Simulation summary

LDA gives ordered Ge0.125Si0.875 in P-43m, cubic ((001)-plane biaxial strain: -3.6%, cell clamped out of plane) a strain energy of 38.60 meV/atom and a direction-averaged in-plane stress σip (positive for tension) of -9.034 GPa.

LDA gives MgBi in P-6m2 (+2% biaxial strain in the (0001) plane) (remark: doubtful) a strain energy of 0.792 meV/atom.

GFN1-xTB (tight binding) predicts that Ti8N5 in P-4m2, tetragonal (biaxial ε∥ = +0.75%, (100) plane) has a strain energy of 0.883 meV/atom and a direction-averaged in-plane stress σip (positive for tension) of 1.408 GPa.

PBE gives ordered NiSi0.25Ge0.75 in Pm, monoclinic (biaxial ε∥ = +0.8%, (010) plane) (remark: doubtful) a strain energy of 0.876 meV/atom.

PET-OMat-S (machine-learned potential) gives WAs2 in C2/m, monoclinic ([100] axis strained uniaxially by +3%) a strain energy of 8.699 meV/atom and a stress along the uniaxial loading direction (positive for tension) of 5.243 GPa.

MACE-MPA-0 (machine-learned potential) predicts that ordered CsCl0.5Br0.5 in P4/mmm, tetragonal (biaxial ε∥ = -3%, (001) plane) has a strain energy of 8.330 meV/atom and a direction-averaged in-plane stress σip (positive for tension) of -1.193 GPa.

PET-OMAD-S+D3(BJ) (machine-learned potential) predicts that ordered W0.5Mo0.5S0.75Se1.25 in P3m1, trigonal (biaxial ε∥ = -1.6%, (0001) plane) has a strain energy of 7.934 meV/atom and a direction-averaged in-plane stress σip (positive for tension) of -4.581 GPa.

GFN1-xTB (tight binding) gives Co2PtNiSi4 in Pm (-2.4% uniaxial strain along [010]) (remark: doubtful: it relaxed to a cell whose proportions differ from the given one's by over 8%) a strain energy of 1.688 meV/atom and a stress along the uniaxial loading direction (positive for tension) of -1.757 GPa.

rigid-ion Morse (force field) gives TiSiO4 in Cmmm, orthorhombic ([001] axis strained uniaxially by +3%) a strain energy of 8.397 meV/atom and a stress along the uniaxial loading direction (positive for tension) of 9.308 GPa.

PBE+D3(BJ) predicts that NiAs-type BaO (biaxial ε∥ = +0.5%, (0001) plane) has a strain energy of 0.457 meV/atom and a direction-averaged in-plane stress σip (positive for tension) of 0.790 GPa.

MACE-MPA-0 (machine-learned potential) gives Na4CuPdF8 in P-1, triclinic ((100)-plane biaxial strain: +1.6%, cell clamped out of plane) a strain energy of 1.680 meV/atom and a direction-averaged in-plane stress σip (positive for tension) of 1.173 GPa.

PBEsol predicts that corundum-type In2O3 in R-3c (+3% uniaxial strain along [0001]) has a strain energy of 5.206 meV/atom and a stress along the uniaxial loading direction (positive for tension) of 4.578 GPa.

PBEsol predicts that C15 ZrFe2 in Fd-3m (-2.25% uniaxial strain along [110], other dimensions held) (remark: doubtful) has a strain energy of 7.077 meV/atom.

SevenNet-l3i5 (machine-learned potential) gives TaMoCN in P3m1 (+1.2% shear strain between [0001] and [1-100]) a strain energy of -0.496 meV/atom and a τ of -1.200 GPa.

MACE-MPA-0 (machine-learned potential) predicts that FeCoMn2 in F-43m, cubic (biaxial ε∥ = -1%, (111) plane) has a strain energy of 2.171 meV/atom and a direction-averaged in-plane stress σip (positive for tension) of -3.235 GPa.

PET-OMat-S (machine-learned potential) predicts that Fe4Pt3Pd in Cmmm (+0.5% biaxial strain in the (010) plane) has a strain energy of 0.833 meV/atom and a direction-averaged in-plane stress σip (positive for tension) of 1.890 GPa.

SevenNet-0 (machine-learned potential) predicts that B4 MgO ([1-100]–[0001] shear strain: +5.4%) has a strain energy of 5.446 meV/atom and a τ of 2.635 GPa.

PBE gives ordered Si2.25Ge0.75N4 in P1, triclinic (biaxial ε∥ = -1%, (100) plane) a strain energy of 3.031 meV/atom and a direction-averaged in-plane stress σip (positive for tension) of -4.362 GPa.

PET-MAD-S 1.6+D3(BJ) (machine-learned potential) gives ordered AlTe0.5Se0.5 in P-6m2, hexagonal ([11-20]–[0001] shear strain: +3%) a strain energy of 0.606 meV/atom and a τ of 0.235 GPa.

rev-vdW-DF2 gives CuGaO2 in Cmc21 (+1.5% biaxial strain in the (001) plane, other dimensions held) a strain energy of 4.780 meV/atom and a direction-averaged in-plane stress σip (positive for tension) of 4.541 GPa.

SevenNet-0 (machine-learned potential) gives MnO in I-4m2 (+0.75% biaxial strain in the (001) plane) (remark: doubtful: it relaxed to a cell whose proportions differ from the given one's by over 8%) a strain energy of 0.374 meV/atom and a direction-averaged in-plane stress σip (positive for tension) of 0.555 GPa.

LDA predicts that BiSb in P2/m, monoclinic ([001]–[010] shear strain: +4.5%) has a strain energy of 3.363 meV/atom and a τ of 0.693 GPa.

PBE predicts that FeCoB in Ima2 (-2% biaxial strain in the (001) plane) (remark: doubtful) has a strain energy of 10.88 meV/atom.

PBEsol+D3 gives ordered In0.5Al0.5Sb in R3m, rhombohedral ([1-100]–[0001] shear strain: +6.75%) a strain energy of 9.469 meV/atom and a τ of 1.387 GPa.

PBEsol predicts that double perovskite Cs2AgAsCl6 in Fm-3m, cubic ([001] axis strained uniaxially by +2.4%) has a strain energy of 2.201 meV/atom and a stress along the uniaxial loading direction (positive for tension) of 1.016 GPa.

PET-OMAD-S (machine-learned potential) predicts that Cu2ZnO4 in I4_1/a, tetragonal ((110)-plane biaxial strain: +1%, cell clamped out of plane) has a strain energy of 2.275 meV/atom and a direction-averaged in-plane stress σip (positive for tension) of 3.534 GPa.

PET-OMat-S+D3(BJ) (machine-learned potential) predicts that TiVO3 in R3c, rhombohedral ((11-20)-plane biaxial strain: -2.4%, cell clamped out of plane) has a strain energy of 15.70 meV/atom and a direction-averaged in-plane stress σip (positive for tension) of -10.55 GPa.

PET-OMat-S (machine-learned potential) gives Co2NiCu2 in P3m1 (+0.75% uniaxial strain along [0001]) a strain energy of 0.498 meV/atom and a stress along the uniaxial loading direction (positive for tension) of 1.897 GPa.

MACE-MPA-0 (machine-learned potential) predicts that ordered Ge0.5Sn0.5TaC in P3m1, trigonal (biaxial ε∥ = +1%, (0001) plane) has a strain energy of 1.793 meV/atom and a direction-averaged in-plane stress σip (positive for tension) of 1.697 GPa.

Stillinger-Weber (force field) gives zincblende HgTe ([110]–[001] shear strain: +4.5%) a strain energy of 3.736 meV/atom and a τ of 0.770 GPa.

PBE predicts that a 2D slab of ordered HfS0.5Se1.5 (both in-plane lattice constants changed by +3%) has a strain energy of 18.02 meV/atom and a mean in-plane stress (σxx + σyy)/2 (negative in compression) of 2.237 N/m.

BLYP predicts that Sc3AlN4 in P4/mmm (+2.4% uniaxial strain along [110]) has a strain energy of 4.991 meV/atom and a stress along the uniaxial loading direction (positive for tension) of 5.848 GPa.